{"formula": "a 3-layer stack of BN in Ab Bc Ab stacking", "case": "sites lettered from the bottom, anions in capitals, doped by two symmetric gates, carriers at 300 K, atoms held fixed", "xc": "rev-vdW-DF2 with spin-orbit coupling", "remark": "not checked against measurements", "share of the carriers on layer 1 from the bottom with 0.3×10¹³ holes per cm²": 0.46, "share of the carriers on layer 2 from the bottom with 0.3×10¹³ holes per cm²": 0.07, "share of the carriers on layer 3 from the bottom with 0.3×10¹³ holes per cm²": 0.46}